Relaxed structures from a DFT study of Si on Sn's site in free-standing monolayer SnO

They can include metastable forms and reference structures, such as a clean host or a free molecule. Learned potentials proposed many of the starting structures, and made any amorphous part.

A slab (O50SiSn49, charge +2), relaxed in HSE06:
100
Lattice="18.8887 0 0 0 18.8887 0 0 0 18" pbc="T T F"
Sn 2.294 16.61 7.431
Sn 17.002 1.966 7.578
Sn 1.875 2.15 7.556
Sn 16.948 16.867 7.785
O 0.675 17.79 7.858
Sn 13.324 1.672 8.009
Sn 5.67 1.951 7.989
Sn 9.524 1.978 8.032
Sn 13.406 5.604 7.995
Sn 1.75 5.932 8.026
Sn 16.963 5.918 8.01
Sn 9.566 5.521 8.06
Sn 5.562 5.55 8.079
Sn 5.67 9.298 8.135
Sn 9.435 9.389 8.087
Sn 13.227 9.576 8.064
Sn 16.904 9.643 8.145
Sn 17.098 13.207 8.076
Sn 5.612 13.269 8.134
Sn 9.287 13.319 8.093
Sn 13.104 13.394 8.075
Sn 13.093 17.017 8.138
Sn 9.336 17.095 8.127
Sn 5.665 17.219 8.071
Sn 1.941 9.455 8.222
Sn 1.989 13.018 8.165
O 0.039 1.41 8.569
O 17.13 3.686 8.796
O 1.533 3.842 8.771
O 15.512 1.482 8.97
O 7.565 2.145 9.026
O 1.849 15.154 8.971
O 17.452 15.218 8.98
O 3.587 17.282 9.01
O 5.758 0.204 9.142
O 3.228 1.725 9.074
O 13.571 3.518 9.095
O 7.556 5.48 9.09
O 13.32 7.569 9.06
O 15.195 13.478 9.114
O 15.179 16.917 9.053
Si 0.179 18.72 9.103
O 9.391 0.166 9.225
O 11.461 1.869 9.156
O 11.629 5.508 9.18
O 3.527 5.636 9.193
O 9.576 7.371 9.208
O 16.867 7.752 9.239
O 11.362 9.484 9.245
O 18.817 9.56 9.243
O 5.685 11.271 9.177
O 9.339 11.338 9.188
O 13.173 11.577 9.219
O 11.177 13.333 9.224
O 5.537 15.31 9.245
O 5.368 3.67 9.308
O 15.239 5.623 9.299
O 18.714 5.827 9.338
O 5.653 7.322 9.322
O 7.57 9.263 9.296
O 7.419 13.298 9.342
O 9.294 15.191 9.287
O 11.207 17.069 9.318
O 17.522 18.22 9.337
O 9.614 3.781 9.417
O 1.783 7.653 9.436
O 3.886 9.312 9.396
O 14.984 9.637 9.383
O 16.944 11.455 9.413
O 0.149 13.108 9.403
O 3.783 13.252 9.408
O 13.128 15.193 9.427
O 7.507 17.13 9.354
O 13.289 18.816 9.377
O 2.016 11.215 9.483
Sn 15.337 3.64 10.224
Sn 18.808 3.849 10.156
Sn 3.491 3.669 10.268
Sn 11.461 7.485 10.321
Sn 0.163 15.04 10.325
Sn 3.699 15.281 10.335
O 1.202 18.649 10.317
Sn 15.368 18.734 10.321
Sn 11.301 0.072 10.446
Sn 7.493 0.19 10.383
Sn 11.566 3.695 10.385
Sn 7.612 3.769 10.398
Sn 7.599 7.362 10.383
Sn 15.038 7.651 10.421
Sn 7.519 11.304 10.408
Sn 11.251 11.419 10.373
Sn 15.062 15.181 10.378
Sn 3.265 0.02 10.458
Sn 3.772 7.435 10.511
Sn 18.757 7.715 10.499
Sn 3.919 11.251 10.541
Sn 15.016 11.532 10.454
Sn 7.429 15.229 10.475
Sn 11.145 15.163 10.488
Sn 0 11.292 10.569

A slab (O50SiSn49, charge +2), relaxed in HSE06:
100
Lattice="18.8887 0 0 0 18.8887 0 0 0 18" pbc="T T F"
Sn 2.238 2.252 7.349
Sn 16.645 16.638 7.347
O 1.298 0.473 7.829
O 17.584 18.416 7.83
Sn 16.833 1.962 7.864
Sn 2.052 16.926 7.865
Sn 5.668 5.547 8.117
Sn 1.596 5.667 8.094
Sn 17.286 13.224 8.091
Sn 13.214 13.344 8.115
Sn 13.162 1.733 8.184
Sn 5.908 1.99 8.178
Sn 9.668 5.639 8.207
Sn 13.376 5.716 8.246
Sn 5.556 9.263 8.193
Sn 9.442 9.445 8.176
Sn 13.327 9.626 8.191
Sn 5.506 13.171 8.247
Sn 9.215 13.25 8.207
Sn 12.974 16.9 8.178
Sn 5.721 17.154 8.185
Sn 9.58 1.935 8.299
Sn 16.913 5.76 8.315
Sn 1.856 9.373 8.305
Sn 17.025 9.515 8.303
Sn 1.97 13.127 8.315
Sn 9.3 16.954 8.299
Si 18.886 0 8.698
O 1.411 3.524 8.836
O 17.475 15.366 8.832
O 3.701 1.921 8.917
O 15.182 16.969 8.917
O 15.195 1.381 9.019
O 3.689 17.507 9.023
O 3.515 5.427 9.136
O 15.367 13.465 9.133
O 7.67 5.605 9.175
O 11.213 13.285 9.174
O 13.422 3.566 9.288
O 16.878 3.678 9.253
O 9.613 7.534 9.347
O 13.323 7.706 9.272
O 7.487 9.264 9.302
O 11.397 9.625 9.301
O 5.56 11.181 9.275
O 9.272 11.355 9.348
O 2.006 15.21 9.252
O 5.46 15.32 9.289
O 9.44 0 9.392
O 18.261 1.328 9.425
O 5.582 7.275 9.367
O 1.786 7.469 9.413
O 17.095 11.421 9.41
O 13.301 11.615 9.362
O 0.623 17.562 9.424
O 5.757 0.243 9.501
O 11.399 1.81 9.535
O 7.725 2.038 9.452
O 5.654 3.767 9.458
O 9.671 3.857 9.502
O 18.735 5.641 9.475
O 11.62 5.664 9.461
O 16.903 7.637 9.496
O 3.765 9.234 9.492
O 18.884 9.444 9.488
O 15.117 9.655 9.492
O 1.978 11.251 9.498
O 0.146 13.248 9.473
O 7.263 13.224 9.461
O 9.211 15.032 9.501
O 13.228 15.123 9.457
O 11.157 16.852 9.451
O 7.481 17.078 9.536
O 13.126 18.646 9.501
O 15.08 5.676 9.65
O 3.802 13.211 9.65
Sn 3.787 0.242 10.311
Sn 18.797 3.452 10.334
Sn 3.646 3.678 10.3
Sn 15.235 15.212 10.299
Sn 0.086 15.437 10.332
Sn 15.097 18.647 10.31
Sn 3.685 7.307 10.514
Sn 7.577 7.43 10.452
Sn 11.465 7.655 10.503
Sn 7.419 11.233 10.505
Sn 11.307 11.46 10.45
Sn 15.196 11.583 10.511
Sn 15.143 3.742 10.56
Sn 11.537 3.771 10.612
Sn 7.692 3.894 10.571
Sn 18.841 7.522 10.648
Sn 0.038 11.368 10.648
Sn 11.191 14.996 10.57
Sn 3.739 15.144 10.561
Sn 7.345 15.117 10.613
Sn 7.624 0.098 10.653
Sn 15.064 7.735 10.651
Sn 3.817 11.153 10.653
Sn 11.258 18.79 10.652

A slab (O50SiSn49, charge +1, net moment 1 μB), relaxed in HSE06:
100
Lattice="18.8887 0 0 0 18.8887 0 0 0 18" pbc="T T F"
Sn 17.327 16.521 7.275
Sn 2.257 2.189 7.438
O 1.285 0.446 7.931
Sn 1.925 16.869 7.884
Sn 16.824 1.9 8.013
O 17.551 18.485 8.043
Sn 5.897 1.918 8.21
Sn 5.563 5.573 8.188
Sn 1.685 5.65 8.175
Sn 9.313 13.21 8.242
Sn 13.287 13.249 8.191
Sn 17.228 13.224 8.22
Sn 5.726 17.109 8.183
Sn 13.142 1.82 8.338
Sn 9.517 2.001 8.345
Sn 9.533 5.689 8.29
Sn 5.502 9.352 8.276
Sn 9.396 9.413 8.251
Sn 13.345 9.547 8.271
Sn 5.547 13.238 8.272
Sn 9.485 16.938 8.3
Sn 13.136 16.95 8.334
Sn 13.37 5.673 8.353
Sn 16.975 5.706 8.397
Sn 1.875 9.45 8.386
Sn 17.08 9.443 8.367
Sn 1.882 13.188 8.365
Si 0.012 0.022 8.869
O 3.736 1.781 8.947
O 1.565 3.468 8.998
O 15.209 1.509 9.249
O 17.263 15.391 9.153
O 3.687 17.316 9.168
O 3.539 5.41 9.298
O 7.504 5.669 9.266
O 11.37 9.539 9.341
O 11.254 13.153 9.253
O 15.341 13.348 9.255
O 1.892 15.203 9.305
O 5.54 15.299 9.325
O 9.486 0.002 9.356
O 5.619 3.698 9.432
O 16.958 3.704 9.376
O 5.465 7.363 9.395
O 1.864 7.494 9.405
O 13.328 7.66 9.398
O 7.414 9.292 9.369
O 5.57 11.284 9.355
O 9.269 11.296 9.391
O 17.13 11.367 9.422
O 13.23 15.008 9.437
O 7.584 17.029 9.417
O 5.775 0.118 9.51
O 7.695 1.98 9.544
O 13.386 3.628 9.486
O 18.856 5.619 9.515
O 11.537 5.681 9.478
O 9.505 7.535 9.481
O 15.189 9.559 9.519
O 13.324 11.475 9.465
O 7.36 13.256 9.469
O 9.369 15.029 9.492
O 14.917 17.074 9.463
O 13.044 0.063 9.635
O 18.332 1.38 9.586
O 11.255 1.982 9.595
O 9.499 3.963 9.585
O 16.995 7.572 9.596
O 0.045 9.421 9.585
O 3.732 9.378 9.62
O 1.916 11.347 9.585
O 0.061 13.292 9.6
O 3.772 13.294 9.579
O 11.29 16.907 9.597
O 0.623 17.577 9.583
O 15.123 5.661 9.703
Sn 3.598 3.582 10.347
Sn 3.82 0.122 10.37
Sn 18.853 3.438 10.449
Sn 15.312 15.216 10.428
Sn 7.47 7.47 10.531
Sn 11.322 11.38 10.514
Sn 3.731 15.276 10.52
Sn 0.049 15.417 10.498
Sn 7.666 0.01 10.625
Sn 7.558 3.89 10.623
Sn 3.674 7.392 10.603
Sn 11.427 7.636 10.573
Sn 7.43 11.282 10.552
Sn 15.224 11.5 10.577
Sn 11.32 14.964 10.603
Sn 7.47 15.14 10.588
Sn 14.936 18.802 10.622
Sn 15.181 3.715 10.661
Sn 11.404 3.849 10.701
Sn 0.03 7.494 10.699
Sn 15.115 7.674 10.72
Sn 3.799 11.319 10.704
Sn 0.018 11.378 10.725
Sn 11.204 18.877 10.716

A slab (O50SiSn49, charge +1, net moment 1 μB), relaxed in HSE06:
100
Lattice="18.8887 0 0 0 18.8887 0 0 0 18" pbc="T T F"
Sn 2.51 2.149 7.428
Sn 16.701 1.958 7.487
Sn 2.18 17.039 7.488
Sn 1.833 5.598 7.831
Sn 16.911 5.821 7.839
Sn 16.943 17.05 7.93
Sn 13.288 5.723 7.974
Sn 1.921 9.318 8.02
Sn 5.573 9.299 8.012
Sn 17.072 9.519 8
Sn 13.289 9.674 8
Sn 1.939 13.173 8.003
Sn 17.217 13.257 8.009
Sn 13.17 1.657 8.083
Sn 5.68 5.463 8.078
Sn 9.571 5.65 8.118
Sn 9.38 9.492 8.066
Sn 5.481 13.342 8.055
Sn 9.273 13.266 8.114
Sn 13.235 13.312 8.105
O 0.357 17.837 8.12
Sn 9.538 1.942 8.211
Sn 9.441 16.902 8.205
Sn 13.117 16.905 8.246
Sn 5.682 17.269 8.158
Sn 5.836 1.903 8.282
O 18.432 1.563 8.637
O 16.823 3.729 8.635
O 1.626 3.615 8.749
O 1.834 15.334 8.833
O 15.271 1.462 8.965
O 18.724 5.614 9.004
O 13.29 7.745 9.019
O 5.508 11.304 9.024
O 17.43 15.312 8.964
O 13.4 3.604 9.075
O 3.65 5.448 9.07
O 16.942 7.631 9.126
O 11.349 9.65 9.13
O 1.957 11.24 9.138
O 11.262 13.204 9.112
O 3.475 17.489 9.116
Si 18.849 0.083 9.242
O 3.698 1.835 9.203
O 7.645 5.609 9.194
O 15.095 5.72 9.211
O 5.606 7.332 9.194
O 1.858 7.407 9.152
O 9.545 7.585 9.234
O 0.058 9.365 9.19
O 7.429 9.353 9.194
O 15.18 9.63 9.172
O 17.189 11.376 9.19
O 15.401 13.383 9.152
O 5.403 15.409 9.241
O 15.117 16.937 9.241
O 9.501 18.849 9.246
O 11.586 5.71 9.266
O 3.77 9.276 9.274
O 9.225 11.395 9.264
O 13.332 11.539 9.321
O 3.663 13.331 9.316
O 7.237 13.323 9.271
O 7.587 16.955 9.32
O 5.916 0.099 9.392
O 11.374 1.87 9.392
O 9.655 3.895 9.401
O 0.193 13.236 9.353
O 9.324 14.969 9.45
O 13.121 18.757 9.377
O 7.756 2.022 9.457
O 5.67 3.735 9.525
O 13.255 14.997 9.497
O 11.264 16.816 9.466
O 17.386 18.307 9.664
Sn 18.754 3.521 9.897
Sn 15.22 3.751 10.154
Sn 0.193 15.165 10.243
O 1.143 0.282 10.291
Sn 3.657 3.711 10.347
Sn 3.715 7.352 10.336
Sn 18.855 7.421 10.282
Sn 11.461 7.675 10.31
Sn 15.108 7.683 10.299
Sn 3.765 11.261 10.349
Sn 7.331 11.328 10.335
Sn 3.574 15.364 10.281
Sn 11.555 3.804 10.44
Sn 7.524 7.49 10.354
Sn 0.123 11.239 10.389
Sn 11.298 11.416 10.366
Sn 15.269 11.452 10.366
Sn 15.192 15.106 10.428
Sn 15.292 18.792 10.429
Sn 7.677 -0.001 10.539
Sn 7.371 15.14 10.485
Sn 11.304 18.838 10.545
Sn 3.215 0.144 10.572
Sn 7.711 3.873 10.563
Sn 11.228 14.948 10.552

A slab (O50SiSn49), relaxed in HSE06:
100
Lattice="18.8887 0 0 0 18.8887 0 0 0 18" pbc="T T F"
Sn 1.962 1.514 7.473
Sn 1.966 17.324 7.477
Sn 17.193 2.06 7.645
Sn 17.173 16.832 7.635
Sn 9.379 1.924 7.706
Sn 9.389 16.977 7.707
Sn 5.423 1.786 7.835
Sn 13.383 1.787 7.816
Sn 5.434 17.086 7.843
Sn 13.384 17.124 7.812
Sn 9.442 5.456 7.903
Sn 5.6 5.637 7.946
Sn 5.622 13.254 7.946
Sn 9.464 13.43 7.904
Sn 13.33 13.421 7.946
Sn 13.341 5.458 7.951
Sn 17.018 5.865 8.048
Sn 9.559 9.44 7.986
Sn 13.142 9.431 8.011
Sn 5.82 9.455 7.989
Sn 16.989 13.017 8.035
Sn 1.915 5.844 8.123
Sn 16.81 9.444 8.128
Sn 1.905 9.454 8.108
Sn 1.907 13.057 8.11
O 0.029 1.318 8.701
O 0.023 17.513 8.713
O 9.402 0.01 8.763
O 7.442 1.899 8.797
O 11.358 1.893 8.761
O 17.244 15.119 8.831
O 7.459 16.994 8.807
O 11.361 17.018 8.766
O 17.288 3.764 8.853
O 13.218 0.012 8.952
O 15.593 1.643 8.969
O 5.399 3.629 8.994
O 11.441 5.351 9.02
O 9.539 7.332 9.002
O 13.173 7.366 9.02
O 9.561 11.544 8.997
O 13.162 11.496 9.001
O 11.454 13.533 9.043
O 5.435 15.246 9.008
O 15.578 17.26 8.96
O 5.634 18.883 8.983
O 3.401 1.675 9.11
O 13.488 3.485 9.143
O 9.399 3.641 9.142
O 7.479 5.486 9.057
O 5.848 7.608 9.129
O 3.913 9.458 9.109
O 18.793 9.455 9.134
O 5.852 11.302 9.142
O 7.513 13.396 9.053
O 9.42 15.251 9.132
O 13.482 15.416 9.124
O 3.416 17.178 9.107
O 15.21 5.541 9.208
O 3.84 5.821 9.18
O 7.832 9.45 9.23
O 3.842 13.09 9.165
O 15.18 13.337 9.207
O 1.79 4.083 9.289
O 11.337 9.427 9.274
O 14.796 9.436 9.349
O 18.712 12.999 9.345
O 1.781 14.798 9.299
O 18.735 5.901 9.372
O 1.895 7.682 9.407
O 16.81 7.697 9.363
O 1.892 11.233 9.401
O 16.794 11.194 9.362
Si 0.034 18.865 9.704
Sn 7.5 0.003 10.004
Sn 11.314 0.01 9.97
Sn 11.358 3.54 10.175
Sn 7.429 3.605 10.155
Sn 15.334 3.561 10.205
Sn 11.35 7.339 10.221
Sn 7.676 7.451 10.249
Sn 11.358 11.532 10.222
Sn 7.454 15.28 10.157
Sn 15.32 15.327 10.193
Sn 11.372 15.361 10.174
Sn 3.631 3.595 10.257
Sn 0.002 3.982 10.329
Sn 7.691 11.441 10.251
Sn 18.867 14.921 10.308
Sn 3.642 15.254 10.258
Sn 15.51 0.003 10.42
Sn 14.929 7.493 10.396
Sn 3.928 7.621 10.363
Sn 3.924 11.291 10.361
Sn 14.914 11.383 10.392
Sn 18.827 7.724 10.484
Sn 18.819 11.188 10.475
O 1.394 18.861 10.527
Sn 3.456 18.872 10.504
O 17.553 18.873 10.518

A slab (O50SiSn49), relaxed in HSE06:
100
Lattice="18.8887 0 0 0 18.8887 0 0 0 18" pbc="T T F"
Sn 2.318 17.987 7.309
Sn 2.722 2.236 7.454
Sn 16.722 2.009 7.579
Sn 1.869 5.603 7.871
Sn 16.825 5.803 7.926
Sn 5.734 9.3 8.044
Sn 5.739 5.535 8.124
Sn 13.199 5.639 8.078
Sn 1.831 9.364 8.059
Sn 16.907 9.423 8.121
Sn 5.46 13.327 8.137
Sn 17.123 17.015 8.098
Sn 5.666 17.192 8.107
Sn 13.181 1.578 8.159
Sn 9.605 5.575 8.189
Sn 9.491 9.491 8.163
Sn 13.221 9.644 8.158
Sn 17.211 13.226 8.242
Sn 9.307 13.342 8.225
O 0.396 18.048 8.175
Sn 9.445 1.854 8.263
Sn 1.902 13.167 8.292
Sn 13.323 13.368 8.258
Sn 9.444 16.844 8.26
Sn 5.802 1.885 8.354
Sn 13.223 16.919 8.357
O 16.746 3.77 8.726
O 18.455 1.715 8.753
O 15.311 1.454 9.033
O 1.749 3.696 8.973
O 18.704 5.613 8.997
O 3.723 5.578 9.089
O 13.151 7.647 9.084
O 3.797 9.293 9.119
O 5.728 11.169 9.11
O 13.348 3.46 9.199
O 1.838 7.449 9.171
O 9.668 7.517 9.247
O 18.802 9.267 9.205
O 11.321 13.304 9.214
O 5.208 15.414 9.219
O 7.507 16.837 9.241
O 3.32 17.623 9.217
Si 18.883 0.227 9.347
O 7.711 5.626 9.262
O 14.957 5.652 9.307
O 5.717 7.411 9.299
O 16.818 7.533 9.29
O 7.653 9.316 9.292
O 17.022 11.241 9.29
O 9.29 11.491 9.323
O 3.761 12.972 9.323
O 17.471 15.323 9.261
O 9.404 18.759 9.316
O 5.887 0.014 9.362
O 11.298 1.749 9.374
O 3.777 1.897 9.352
O 9.591 3.772 9.443
O 11.553 5.549 9.427
O 15.019 9.513 9.377
O 11.357 9.68 9.353
O 1.82 11.125 9.382
O 13.336 11.578 9.439
O 7.219 13.38 9.373
O 15.421 13.4 9.395
O 1.828 14.993 9.416
O 15.208 16.986 9.357
O 5.705 3.807 9.51
O 11.295 16.838 9.507
O 13.165 18.76 9.519
O 7.665 1.95 9.558
O 9.341 15.005 9.624
O 13.331 15.077 9.623
O 18.864 13.075 9.662
O 17.45 18.398 9.77
Sn 18.8 3.594 10.008
Sn 15.18 3.686 10.246
Sn 18.837 7.381 10.315
Sn 3.733 7.451 10.319
O 1.142 0.464 10.428
Sn 3.649 3.825 10.386
Sn 7.623 7.486 10.432
Sn 11.44 7.577 10.435
Sn 14.986 7.569 10.433
Sn 3.825 11.143 10.385
Sn 7.415 11.326 10.415
Sn 3.501 15.777 10.4
Sn 11.492 3.646 10.514
Sn 18.88 11.066 10.542
Sn 15.214 11.396 10.531
Sn 11.304 11.502 10.484
Sn 7.323 15.15 10.547
Sn 15.366 18.817 10.527
Sn 7.669 3.853 10.608
Sn 0.138 14.942 10.647
Sn 15.289 15.177 10.587
Sn 7.588 18.799 10.562
Sn 11.277 18.79 10.597
Sn 3.202 0.259 10.691
Sn 11.285 15.008 10.655

A slab (O50SiSn49), relaxed in HSE06:
100
Lattice="18.8887 0 0 0 18.8887 0 0 0 18" pbc="T T F"
Sn 2.33 17.345 7.349
Sn 2.131 1.562 7.482
Sn 17.176 2.01 7.654
Sn 17.066 16.95 7.926
Sn 13.34 1.713 7.988
Sn 9.386 1.949 8.018
Sn 13.396 5.469 8.032
Sn 5.459 1.835 8.102
Sn 9.465 5.44 8.073
Sn 5.538 5.609 8.116
Sn 17.015 5.857 8.127
Sn 5.787 9.359 8.124
Sn 9.529 9.383 8.117
Sn 13.152 9.47 8.128
Sn 5.691 13.244 8.117
Sn 16.978 13.17 8.115
Sn 9.383 13.379 8.138
Sn 13.138 13.433 8.145
Sn 9.353 17.083 8.115
Sn 5.56 17.179 8.13
Sn 1.844 5.83 8.225
Sn 1.876 9.466 8.194
Sn 16.791 9.548 8.168
Sn 1.97 13.072 8.182
Sn 13.19 17.062 8.157
O 0.423 17.402 8.339
O 0.091 1.226 8.559
O 17.277 3.677 8.926
O 15.57 1.558 8.991
O 11.384 1.893 9.035
O 7.439 2.025 9.073
O 11.535 5.368 9.127
O 13.249 7.399 9.094
O 17.279 15.211 9.06
O 9.367 0.134 9.196
O 13.544 3.476 9.187
O 7.475 5.479 9.181
O 9.57 7.281 9.183
O 3.864 9.408 9.229
O 18.746 9.543 9.189
O 5.845 11.216 9.247
O 9.477 11.396 9.161
O 13.117 11.533 9.197
O 15.125 13.433 9.238
O 5.536 15.246 9.194
O 15.165 17.022 9.169
O 3.524 17.197 9.228
O 13.269 0.029 9.328
O 5.66 0.101 9.303
O 3.321 1.676 9.311
O 5.325 3.67 9.252
O 15.249 5.53 9.316
O 3.726 5.848 9.27
O 5.78 7.533 9.328
O 16.793 7.749 9.34
O 7.777 9.319 9.34
O 3.901 13.088 9.288
O 7.51 13.315 9.346
O 11.246 13.413 9.324
O 9.347 15.245 9.344
O 7.483 17.098 9.278
O 11.256 17.111 9.283
O 9.464 3.704 9.42
O 1.715 4.083 9.409
O 11.353 9.387 9.371
O 16.768 11.316 9.394
O 18.753 13.049 9.377
O 1.856 14.801 9.36
O 13.183 15.257 9.448
Si 0.13 18.663 9.361
O 18.622 5.877 9.546
O 1.773 7.692 9.487
O 14.81 9.512 9.467
O 1.909 11.252 9.484
O 17.436 18.293 9.646
Sn 15.372 3.536 10.26
Sn 11.415 7.335 10.333
Sn 7.47 0.128 10.393
Sn 11.304 0.112 10.371
Sn 3.521 3.578 10.436
Sn 11.455 3.613 10.357
Sn 7.445 3.706 10.4
Sn 18.826 3.962 10.443
Sn 7.65 7.398 10.405
Sn 7.643 11.311 10.422
Sn 11.283 11.441 10.409
Sn 0.057 14.93 10.401
Sn 3.673 15.25 10.37
Sn 7.423 15.236 10.449
Sn 15.146 15.233 10.415
Sn 15.392 18.822 10.393
Sn 14.971 7.539 10.466
Sn 3.831 7.6 10.49
Sn 3.915 11.264 10.465
Sn 18.804 11.258 10.524
Sn 14.925 11.445 10.486
Sn 11.221 15.259 10.515
O 1.198 18.725 10.534
Sn 18.746 7.775 10.552
Sn 3.29 18.846 10.651

A slab (O50SiSn49, charge -1, net moment 1 μB), relaxed in HSE06:
100
Lattice="18.8887 0 0 0 18.8887 0 0 0 18" pbc="T T F"
Sn 16.905 1.499 7.458
Sn 16.875 17.313 7.45
Sn 1.794 1.73 7.597
Sn 1.828 17.131 7.57
Sn 9.498 1.951 7.748
Sn 9.503 16.95 7.754
Sn 5.514 1.753 7.877
Sn 13.44 1.792 7.853
Sn 5.538 5.436 7.886
Sn 9.446 5.49 7.887
Sn 13.324 5.632 7.928
Sn 1.851 5.678 7.924
Sn 5.718 9.428 7.894
Sn 9.351 9.423 7.938
Sn 2.027 9.452 7.947
Sn 1.877 13.2 7.886
Sn 13.288 13.236 7.923
Sn 5.58 13.431 7.869
Sn 9.444 13.371 7.886
Sn 5.537 17.131 7.87
Sn 13.418 17.084 7.862
Sn 17.028 5.765 8.045
Sn 13.14 9.432 7.953
Sn 17.03 9.446 8.01
Sn 17.015 13.121 8.012
O 18.784 1.305 8.695
O 18.775 17.449 8.696
O 9.509 0.016 8.77
O 7.575 1.909 8.847
O 11.418 1.941 8.846
O 1.673 3.63 8.85
O 1.72 15.23 8.809
O 5.669 7.383 8.927
O 5.703 11.472 8.904
O 7.596 16.994 8.86
O 11.4 16.967 8.882
O 5.755 -0.002 9.044
O 13.19 0.001 8.982
O 3.445 1.606 9.015
O 13.483 3.648 8.997
O 7.439 5.404 8.972
O 11.434 5.532 9.028
O 9.356 7.356 8.994
O 0.102 9.463 9.043
O 9.346 11.484 8.983
O 11.405 13.319 9.039
O 7.459 13.46 8.994
O 13.426 15.216 8.995
O 3.483 17.251 8.991
O 15.445 1.654 9.099
O 5.436 3.523 9.113
O 3.666 5.522 9.106
O 15.102 5.788 9.138
O 13.116 7.606 9.117
O 2.031 7.652 9.132
O 15.062 9.439 9.056
O 2.045 11.255 9.134
O 13.106 11.261 9.114
O 15.072 13.106 9.127
O 3.713 13.347 9.069
O 9.49 15.159 9.124
O 5.477 15.353 9.096
O 15.402 17.185 9.085
O 9.487 3.721 9.15
O 17.102 3.998 9.199
O 4.001 9.444 9.159
O 7.524 9.414 9.167
O 11.112 9.426 9.151
O 0.151 13.113 9.199
O 17.076 14.877 9.176
O 0.162 5.786 9.278
O 17.059 7.637 9.282
O 17.037 11.265 9.266
Si 18.816 18.825 9.662
Sn 7.636 0.007 10.038
Sn 11.362 0.01 10.035
Sn 3.56 15.31 10.132
Sn 3.531 3.551 10.159
Sn 7.509 3.607 10.174
Sn 15.284 3.603 10.224
Sn 11.456 3.661 10.158
Sn 0.022 3.831 10.232
Sn 7.49 7.365 10.151
Sn 3.875 7.494 10.231
Sn 11.255 7.462 10.211
Sn 3.896 11.396 10.217
Sn 11.244 11.392 10.211
Sn 7.497 11.488 10.15
Sn 0.022 15.1 10.162
Sn 11.438 15.213 10.163
Sn 15.253 15.224 10.213
Sn 7.522 15.277 10.173
Sn 15.062 7.601 10.301
Sn 0.123 7.669 10.336
Sn 0.118 11.265 10.313
Sn 15.054 11.287 10.293
O 1.341 18.817 10.412
O 17.488 18.825 10.55
Sn 3.405 18.863 10.455
Sn 15.427 18.861 10.498

A slab (O50SiSn49, charge -1, net moment 1 μB), relaxed in HSE06:
100
Lattice="18.8887 0 0 0 18.8887 0 0 0 18" pbc="T T F"
Sn 3.225 1.777 7.305
Sn 6.181 1.945 7.313
Sn 2.256 17.838 7.287
Sn 16.676 2 7.379
Sn 5.79 17.228 7.454
Sn 16.766 5.842 7.601
Sn 5.771 5.468 7.699
Sn 9.567 5.769 7.725
Sn 13.165 5.804 7.721
Sn 1.857 9.316 7.7
Sn 5.588 9.34 7.679
Sn 9.436 9.598 7.721
Sn 5.363 13.525 7.715
Sn 13.092 1.663 7.845
Sn 1.976 5.295 7.843
Sn 17.06 9.411 7.791
Sn 13.252 9.756 7.759
Sn 9.337 13.343 7.782
Sn 9.594 16.774 7.758
Sn 9.49 1.864 7.946
Sn 13.405 13.322 7.898
Sn 17.094 17.134 7.885
Sn 17.306 13.257 7.969
Sn 1.87 13.352 7.967
Sn 13.257 16.894 8.004
O 0.338 18.297 8.046
O 16.344 3.84 8.204
O 7.547 16.565 8.341
O 6.23 0.138 8.526
O 18.36 1.942 8.708
O 6.165 3.573 8.722
O 7.665 5.869 8.737
O 13.138 7.827 8.722
O 11.357 13.266 8.74
O 5.099 15.58 8.68
O 15.157 1.534 8.792
O 13.212 3.622 8.829
O 18.51 5.485 8.763
O 1.91 7.218 8.78
O 9.65 7.694 8.823
O 7.567 9.41 8.8
O 5.57 11.178 8.767
O 9.571 3.951 8.904
O 3.969 5.352 8.901
O 5.605 7.528 8.911
O 0.104 9.195 8.935
O 3.634 9.31 8.876
O 15.115 9.595 8.903
O 11.332 9.816 8.877
O 1.794 11.278 8.87
O 9.226 11.557 8.924
O 7.123 13.425 8.927
O 9.467 18.55 8.917
O 11.511 5.75 9.043
O 14.902 5.837 8.983
O 16.89 7.621 9.027
O 17.212 11.217 8.952
O 3.733 13.13 8.96
O 11.284 1.794 9.135
O 15.538 13.339 9.113
O 17.434 15.433 9.056
O 15.153 17.023 9.097
O 13.093 18.768 9.116
Si 18.74 0.412 9.242
O 13.391 11.59 9.151
O 9.403 14.977 9.195
O 13.416 14.979 9.246
O 1.802 15.131 9.187
O 11.416 16.739 9.157
O 3.105 17.733 9.236
O 3.413 1.895 9.402
O 18.871 13.19 9.44
O 17.278 18.563 9.516
O 8.233 1.86 9.633
O 1.745 4.177 9.626
Sn 15.05 3.799 9.867
Sn 0.005 7.308 9.998
Sn 3.754 7.4 10.004
Sn 7.546 7.597 9.978
Sn 11.396 7.738 10.028
Sn 3.751 11.256 10
Sn 7.319 11.399 9.977
Sn 7.361 15.246 9.98
Sn 7.714 3.843 10.138
Sn 11.394 3.815 10.117
Sn 18.676 3.751 10.061
Sn 14.998 7.714 10.076
Sn 11.285 11.536 10.082
Sn 3.569 15.834 10.113
Sn 7.61 18.834 10.073
Sn 0.12 11.109 10.196
Sn 15.311 11.379 10.176
Sn 11.241 18.735 10.233
Sn 3.694 3.75 10.344
Sn 11.338 14.938 10.251
Sn 15.334 15.166 10.274
Sn 15.172 18.876 10.251
Sn 0.138 15.043 10.425
O 0.872 0.55 10.455
Sn 2.921 0.322 10.713
